At the r2SCAN level, Cu4ZnFeGe2S8 [Amm2, orthorhombic] shows an electron density-of-states effective mass of 8.6 m_e, an effective density of states for electrons at T = 300 K of 6.3e+20 cm^-3, a ΔE to next CB (same spin) of 0.00 eV, a mh of 1.5 m_e, a hole DOS mass mdh of 2.2 m_e and a VB effective density of states at 300 K of 8e+19 cm^-3.
At the r2SCAN level, La3NS3 [Pnma, orthorhombic] shows an electron density-of-states effective mass of 0.64 m_e, an effective density of states for electrons at T = 300 K of 1.3e+19 cm^-3, a gap to the next-higher conduction band of 0.38 eV, a mh of 2.5 m_e, a hole DOS mass mdh of 4.7 m_e and a VB effective density of states at 300 K of 2.6e+20 cm^-3.
According to r2SCAN, Rb4NaCu3F12 [I4/mmm, tetragonal] has an electron density-of-states effective mass of 1.8 m_e, an effective density of states for electrons at T = 300 K of 5.9e+19 cm^-3, a ΔE to next CB (same spin) of 0.52 eV, a mh of 0.99 m_e, a hole DOS mass mdh of 4.6 m_e and a VB effective density of states at 300 K of 2.5e+20 cm^-3.
At the r2SCAN level, NaNpO2(AsO4) [P-1, triclinic] shows an electron density-of-states effective mass of 2.6 m_e, an effective density of states for electrons at T = 300 K of 1.1e+20 cm^-3, a ΔE to next CB (same spin) of 0.06 eV, an energy distance to the bottom of the conduction band of opposite spin of 0.25 eV, a hole DOS mass mdh of 24 m_e and a VB effective density of states at 300 K of 3e+21 cm^-3.
According to r2SCAN, AgSnTeO6 [C2/c, monoclinic] has an electron density-of-states effective mass of 6.6 m_e, an effective density of states for electrons at T = 300 K of 4.2e+20 cm^-3, a ΔE to next CB (same spin) of 1.74 eV, a mh of 1.6 m_e, a hole DOS mass mdh of 3.3 m_e and a VB effective density of states at 300 K of 1.5e+20 cm^-3.
At the r2SCAN+U level, YFe2CmO6 [Pmc21] shows an electron density-of-states effective mass of 4.8 m_e, an effective density of states for electrons at T = 300 K of 2.7e+20 cm^-3, a ΔE to next CB (same spin) of 0.02 eV, a mh of 5.4 m_e, a hole DOS mass mdh of 6.3 m_e and a VB effective density of states at 300 K of 4e+20 cm^-3.
At the r2SCAN level, Na3HoTm2S6 [C2/m] shows an electron density-of-states effective mass of 1.4 m_e, an effective density of states for electrons at T = 300 K of 4.1e+19 cm^-3, a gap to the next-higher conduction band of 0.44 eV, a mh of 0.94 m_e, a hole DOS mass mdh of 1.9 m_e and a VB effective density of states at 300 K of 6.3e+19 cm^-3.
According to r2SCAN+rVV10, Rb3PaSe4 [Cmmm, orthorhombic] has an electron density-of-states effective mass of 17 m_e, an effective density of states for electrons at T = 300 K of 1.7e+21 cm^-3, a gap to the next-higher conduction band of 0.00 eV, a mh of 1.2 m_e, a hole DOS mass mdh of 1.1 m_e and a VB effective density of states at 300 K of 2.9e+19 cm^-3.
At the r2SCAN+rVV10 level, CsRbSnTe3 [P-1, triclinic] shows an electron density-of-states effective mass of 2.0 m_e, an effective density of states for electrons at T = 300 K of 7.3e+19 cm^-3, a gap to the next-higher conduction band of 0.39 eV, a mh of 1.2 m_e, a hole DOS mass mdh of 3.1 m_e and a VB effective density of states at 300 K of 1.4e+20 cm^-3.
At the r2SCAN level, AgP3O8 [C2/m] shows an electron density-of-states effective mass of 0.56 m_e, an effective density of states for electrons at T = 300 K of 1.1e+19 cm^-3, a gap to the next-higher conduction band of 1.85 eV, a mh of 12 m_e, a hole DOS mass mdh of 17 m_e and a VB effective density of states at 300 K of 1.7e+21 cm^-3.
At the r2SCAN+rVV10 level, K2ErBiTe4 [P2/m, monoclinic] shows an electron density-of-states effective mass of 0.48 m_e, an effective density of states for electrons at T = 300 K of 8.3e+18 cm^-3, a gap to the next-higher conduction band of 0.45 eV, a mh of 0.94 m_e, a hole DOS mass mdh of 2.1 m_e and a VB effective density of states at 300 K of 7.8e+19 cm^-3.
According to r2SCAN, Ba2CaWO6 [Fm-3m, cubic] has an electron density-of-states effective mass of 2.2 m_e, an effective density of states for electrons at T = 300 K of 8.5e+19 cm^-3, a gap to the next-higher conduction band of 0.89 eV, a mh of 2.5 m_e, a hole DOS mass mdh of 8.0 m_e and a VB effective density of states at 300 K of 5.7e+20 cm^-3.
At the r2SCAN+rVV10 level, YInTeSe [R3m, rhombohedral] shows an electron density-of-states effective mass of 1.9 m_e, an effective density of states for electrons at T = 300 K of 6.6e+19 cm^-3, a gap to the next-higher conduction band of 0.59 eV, a mh of 0.24 m_e, a hole DOS mass mdh of 0.25 m_e and a VB effective density of states at 300 K of 3.2e+18 cm^-3.
At the r2SCAN+U level, CoGa(BO3)2 [R-3] shows an electron density-of-states effective mass of 20 m_e, an effective density of states for electrons at T = 300 K of 2.3e+21 cm^-3, a gap to the next-higher conduction band of 0.02 eV, a mh of 2.3 m_e, a hole DOS mass mdh of 9.7 m_e and a VB effective density of states at 300 K of 7.6e+20 cm^-3.
At the r2SCAN level, KScH2As2O8 [C2/c, monoclinic] shows an electron density-of-states effective mass of 0.58 m_e, an effective density of states for electrons at T = 300 K of 1.1e+19 cm^-3, a gap to the next-higher conduction band of 0.71 eV, a mh of 17 m_e, a hole DOS mass mdh of 14 m_e and a VB effective density of states at 300 K of 1.3e+21 cm^-3.
At the r2SCAN level, KBS4O12Cl4 [Cc, monoclinic] shows an electron density-of-states effective mass of 3.2 m_e, an effective density of states for electrons at T = 300 K of 1.5e+20 cm^-3, a gap to the next-higher conduction band of 0.07 eV, a mh of 19 m_e, a hole DOS mass mdh of 14 m_e and a VB effective density of states at 300 K of 1.2e+21 cm^-3.